Simulation summary

DFT (r2SCAN) predicts that ordered In<sub>0.5</sub>Al<sub>0.5</sub>Sb (space group P-4m2) (at 2 GPa) (remark: doubtful) has a mean electron mass of 0.14 electron masses. rVV10 gives C<sub>12</sub>H<sub>12</sub>S<sub>4</sub> (space group P2<sub>1</sub>/c) (at 4 GPa) a mean electron mass of 5.98 electron masses. hybrid DFT (HSE06) predicts that Hf1 S7 Se1 Sn3 (space group R3m) has a mean electron mass of 0.41 electron masses. MS2 gives O8 Sc1 Se2 Tl1 (space group P-3m1) a mean electron mass of 0.62 electron masses. DFT-LDA predicts that CHF<sub>3</sub> (space group P6<sub>3</sub>) (at 3 GPa) has a mean electron mass of 3.60 electron masses. hybrid DFT (HSE06) gives CdGa4As4Se (space group Cm) a mean electron mass of 0.06 electron masses. hybrid DFT (HSE06) predicts that Ga1 H1 Si1 Sr1 (space group P3m1) (+2.4% biaxial strain in the (10-10) plane) has a mean electron mass of 0.26 electron masses. OFR2 gives F2 I2 Mg1 Rb2 (space group I4/mmm) a mean electron mass of 0.40 electron masses.